Calculated properties

Calculations on Cu1 Ga2 Y1 (#63) with r²SCAN yield a ρλ along the worst axis of 20.9 ×10⁻¹⁶ Ω m².
Calculations on Hf1 In2 Zr1 (#123) with r²SCAN yield a ρλ along the worst axis of 16.2 ×10⁻¹⁶ Ω m².
With r²SCAN, we obtain for Ta3Nb4V (P4/mmm) a ρλ along the worst axis of 10.1 ×10⁻¹⁶ Ω m².
Calculations on PuWC2 (Pnma) with r²SCAN yield a ρλ along the worst axis of 310 ×10⁻¹⁶ Ω m².
With r²SCAN, we obtain for B10 Ni19 Tb3 (#12) a ρλ along the worst axis of 26.7 ×10⁻¹⁶ Ω m².
Calculations on SrNi2GeAs (I4mm) with r²SCAN yield a ρλ along the worst axis of 15.0 ×10⁻¹⁶ Ω m².
With r²SCAN, we obtain for Sc2RhPdGa4 (Amm2) a ρλ along the worst axis of 17.3 ×10⁻¹⁶ Ω m².
With r²SCAN, we obtain for Au1 Ba6 Zn5 (#65) a ρλ along the worst axis of 19.8 ×10⁻¹⁶ Ω m².
With r²SCAN, we obtain for Zr3Ti2Ir3 (P63/mcm) a ρλ along the worst axis of 28.2 ×10⁻¹⁶ Ω m².
With r²SCAN, we obtain for Ni5 P2 Sc1 (#71) a ρλ along the worst axis of 18.3 ×10⁻¹⁶ Ω m² and a degree of spin polarization of the current of 45 %.
With r2SCAN+rVV10, we obtain for Bi2 Cu1 S5 Ti1 (#36) a ρλ along the worst axis of 123 ×10⁻¹⁶ Ω m² and a degree of spin polarization of the current of 4 %.
With r²SCAN, we obtain for Au3 Ba1 Cu2 (#191) a ρλ along the worst axis of 21.1 ×10⁻¹⁶ Ω m².
Calculations on Ag1 Cr1 Ga2 Rh4 (#123) with r²SCAN yield a ρλ along the worst axis of 24.9 ×10⁻¹⁶ Ω m².
Calculations on Cu1 Rh2 Sr1 (#160) with r²SCAN yield a ρλ along the worst axis of 102 ×10⁻¹⁶ Ω m² and a degree of spin polarization of the current of 17 %.
Calculations on Cd1 Eu1 O7 P2 (#2) with r²SCAN yield a ρλ along the worst axis of 322 ×10⁻¹⁶ Ω m² and a degree of spin polarization of the current of -39 %.
With r²SCAN, we obtain for BaMn3As3 (P63/m) a ρλ along the worst axis of 448 ×10⁻¹⁶ Ω m².
Calculations on Eu1 Ge1 Mn2 N1 (#63) with r²SCAN yield a ρλ along the worst axis of 155 ×10⁻¹⁶ Ω m² and a degree of spin polarization of the current of -13 %.
Calculations on Ba3 Sn3 Zn1 (#12) with r²SCAN yield a ρλ along the worst axis of 325 ×10⁻¹⁶ Ω m².
Calculations on La2Ir7Al12 (P-6) with r²SCAN yield a ρλ along the worst axis of 181 ×10⁻¹⁶ Ω m².
With r²SCAN, we obtain for O1 Y3 (#167) a ρλ along the worst axis of 41.0 ×10⁻¹⁶ Ω m².
With r²SCAN, we obtain for Mg5 Ni4 Sc9 (#123) a ρλ along the worst axis of 29.3 ×10⁻¹⁶ Ω m².
Calculations on LaNiSb2 (I4/mmm) with r²SCAN yield a ρλ along the worst axis of 55.7 ×10⁻¹⁶ Ω m².
Calculations on Cu8 O7 (#119) with r2SCAN+U yield a ρλ along the worst axis of 215 ×10⁻¹⁶ Ω m² and a degree of spin polarization of the current of 100 %.
Calculations on F6 Gd1 Rb2 (#189) with r²SCAN yield a ρλ along the worst axis of 204 ×10⁻¹⁶ Ω m² and a degree of spin polarization of the current of -100 %.
Calculations on Mo8 Ta1 W2 (#12) with r²SCAN yield a ρλ along the worst axis of 9.81 ×10⁻¹⁶ Ω m².
With r²SCAN, we obtain for Al1 Ca1 O1 Sc2 (#123) a ρλ along the worst axis of 27.3 ×10⁻¹⁶ Ω m².
Calculations on Ag1 Ru5 Sc6 (#71) with r²SCAN yield a ρλ along the worst axis of 11.5 ×10⁻¹⁶ Ω m².
With r²SCAN, we obtain for P2 Ti1 Y1 (#166) a ρλ along the worst axis of 18.1 ×10⁻¹⁶ Ω m².
Calculations on Ca2 Cu2 La1 Si4 Zn2 (#71) with r²SCAN yield a ρλ along the worst axis of 54.5 ×10⁻¹⁶ Ω m².
With r²SCAN, we obtain for La3 Pt3 Zn1 (#63) a ρλ along the worst axis of 32.1 ×10⁻¹⁶ Ω m².
With r²SCAN, we obtain for Ca2Pd3PtSi4 (P-4m2) a ρλ along the worst axis of 30.4 ×10⁻¹⁶ Ω m².
With r²SCAN, we obtain for VNiZn (I4mm) a ρλ along the worst axis of 12.2 ×10⁻¹⁶ Ω m².